{"formula": "a shorted capacitor of polar (Pca21) Hf0.5Zr0.5O2 (001) between Mo(110) electrodes", "case": "8 cation planes thick, ordered alloy, bcc Mo strained to fit the film, single domain, polarization counted from cubic fluorite, with Si in place of all the outermost cations at its top interface", "xc": "r²SCAN+rVV10", "remark": "not checked against measurements; an interface reacted; such voltages were far off in lab checks, mostly with the wrong sign", "built-in voltage (top electron barrier minus bottom, at zero displacement field) [V]": -0.16}
{"formula": "zinc blende gallium arsenide", "sg": "F-43m, cubic", "case": "complex formed by a substitutional carbon impurity at the arsenic site and a vacancy on the arsenic sublattice, charge -1, spin 1/2, about C1 symmetry, nucleus: Ga with 3 As at 2.48 to 2.49 Å, with the most spin", "xc": "r²SCAN on HSE06 geometries", "remark": "this charge is never the stable one", "net spin on the atom (in its Voronoi cell) [electrons]": 0.388}
{"formula": "HCO* → CH* + O* on the Sc/Si-terminated ScSi(010) surface (lattice constants c < a < b)", "xc": "harmonic transition-state theory on RPBE//rev-vdW-DF2", "log10 of the forward rate constant in s⁻¹ (200 °C)": 5.7, "log10 of the forward rate constant in s⁻¹ (300 °C)": 7.1, "log10 of the forward rate constant in s⁻¹ (400 °C)": 8.0, "log10 of the backward rate constant in s⁻¹ (300 °C, per site at unit coverages)": -2.5}
{"formula": "the gas-phase abstraction Al(CH3)2Cl + F → Al(CH2)(CH3)Cl + HF", "xc": "transition-state theory with Eckart tunneling on PBE0-D3(BJ)//ωB97X-D3(BJ)", "remark": "in ωB97M-V at 300 °C it's limited by collisions, so only an upper bound; overstated, as the saddle lies below the reactants; the pair may be trapped as a complex", "log10 of the rate constant in cm³ molecule⁻¹ s⁻¹ (100 °C, high-pressure limit)": -9.3, "log10 of the rate constant in cm³ molecule⁻¹ s⁻¹ (200 °C, high-pressure limit)": -9.2, "log10 of the rate constant in cm³ molecule⁻¹ s⁻¹ (300 °C, high-pressure limit)": -9.2, "log10 of the rate constant in cm³ molecule⁻¹ s⁻¹ (400 °C, high-pressure limit)": -9.1}